First-principles data

GGA-PBEsol predicts that a two-dimensional crystal of aluminum chloride (under +1% of biaxial strain in its plane) has an IP of 7.9 eV.
GGA-PBEsol predicts that the (110) surface plane of chalcopyrite silver gallium telluride (8.9 Å film) has an IP of 5.2 eV.
TPSS gives the (010) surface of Ge2STe (space group Cm) (6.0 Å film) an IP of 4.7 eV.
GGA-PBEsol gives the (110) surface plane of zinc-blende mercury telluride (6.9 Å film) an IP of 4.9 eV. Measurements on HgTe (F-43m) find an ionisation energy of 5.5 eV (photoelectric threshold).
GGA-PBE predicts that the (11-20) surface plane of ordered CdS0.5Te0.5 (space group R3m, #160) (4.4 Å film) has an IP of 5.7 eV.
GGA-PBE predicts that the (11-20) surface plane of Cd3S2Se (space group P3m1, #156) (4.3 Å film) has an IP of 5.9 eV.
GGA-PBEsol predicts that a (101)-cut slab of BiSc2O4Br (about 7 Å thick (on the ordered crystal's own axes), with S for the outermost O) has an IP of 6.5 eV.
HSE06@PBE predicts that the (010) surface of GeSiN2O (space group Cc) (8.4 Å film) has an IP of 7.5 eV.
GGA-PBE predicts that a two-dimensional crystal of lead bromide (space group P-3m1, #164) (1 layer) has an IP of 7.0 eV.
GGA-PBE predicts that the (110) surface plane of gallite (copper gallium sulfide) (5.7 Å film) has an IP of 5.5 eV.
GGA-PBE predicts that the (0001) surface plane of ordered Sn0.5Ge0.5 (space group R-3m, #166) (21.5 Å film, hydrogen-capped) (remark: doubtful: the k-points may have missed a band edge, or a crossing of bands) has an IP of 4.7 eV.
HSE06@PBE gives the (0001) surface plane of beta-silicon nitride (5.9 Å film) an IP of 7.0 eV.